Calculations on the (110) surface of Mg6Cd2SeS7 (I4/mmm) with r2SCAN yield a surface energy per unit area of 0.44 J/m2.
Calculations on the (10-12) surface plane of zinc molybdenum nitride ZnMoN₂ (No. 186) with r2SCAN (remark: may be polar) yield a surface energy per unit area of 2.11 J/m2.
Calculations on the (001) surface of Ba4PdP2 (I-42d) with r2SCAN+rVV10 (remark: perhaps lowered by a distortion) yield a surface energy per unit area of 0.67 J/m2.
With r2SCAN+rVV10, we obtain for the (110) surface of CsMoOBr2F3 (C2/m) a surface energy per unit area of 0.17 J/m2.
With r2SCAN, we obtain for sillenite-type Bi₁₂TiO₂₀(310) surface a surface energy per unit area of 0.53 J/m2.
With r2SCAN, we obtain for the (10-14) surface of LiMoN2 (P63/mmc) a surface energy per unit area of 1.05 J/m2.
With r2SCAN, we obtain for LiAlSi₂C₃(110) surface (No. 36) (remark: may be polar) a surface energy per unit area of 2.19 J/m2.
Calculations on CuBe₂BS₄(101) surface (No. 111) with r2SCAN (remark: may be polar) yield a surface energy per unit area of 0.61 J/m2.
With r2SCAN, we obtain for the (11-20) surface plane of sodium silver indium sulfide NaAg₃In₄S₈ (No. 166) a surface energy per unit area of 0.55 J/m2.
With r2SCAN, we obtain for the (311) surface plane of ZrCuZn₂ intermetallic (No. 225) (remark: perhaps lowered by a distortion) a surface energy per unit area of 1.44 J/m2.
With r2SCAN, we obtain for Pt₄SeS₃(10-1) surface (No. 3) (remark: may be polar) a surface energy per unit area of 1.17 J/m2.
With r2SCAN, we obtain for the (21-31) surface plane of barium hafnium zirconium oxide Ba₇HfZr₆O₂₁ (No. 148) a surface energy per unit area of 1.18 J/m2.
With r2SCAN, we obtain for the (101) surface plane of sodium gold oxide Na₄Au₂O (No. 139) a surface energy per unit area of 0.37 J/m2.
Calculations on the (110) surface plane of indium titanium oxide In₂Ti₂O₇ (No. 227) with r2SCAN (remark: perhaps lowered by a distortion) yield a surface energy per unit area of 1.04 J/m2.
Calculations on the (111) surface plane of lutetium indium oxide Lu₃InO₆ (No. 206) with r2SCAN yield a surface energy per unit area of 1.10 J/m2.
Calculations on the (012) surface of SrWON2 (Pna21) with r2SCAN (remark: may be polar) yield a surface energy per unit area of 2.05 J/m2.